Computed values

| formula | space group | system | theory | remark | result |
|---|---|---|---|---|---|
| BaNiO2 | Cmcm | Au substituting for Ni, 1 in 8 | HSE06 | doubtful: it includes the strain energy of another functional's geometry | substitutional energy 4.01 eV |
| Ga3N2P(11-20) slab | P3m1 | 8.5-Å-thick slab | HSE06 | - | computed minimum direct band gap 1.276 eV |
| nickel zinc germanide Ni6Zn2Ge | - | (10-10) film, roughly 12 angstroms thick, using the ordered phase's crystallographic axes, outermost nickel atoms replaced by gold | AM05 | - | density of electronic states g(E) within roughly 0.2 eV on either side of the Fermi level 0.684 states/eV per atom |
| Ti-Co-Ni-Al compound Ti3Co3Ni2Al2 | C2/m | - | r²SCAN | - | crystal density 6.561 g/cm3; mean nearest-neighbour (NN) spacing 2.469 Å; lattice parameter along the a axis 12.39 Å; lattice parameter b 4.102 Å; cell parameter along the c axis 5.081 Å; conventional unit cell angle β 105.5 deg |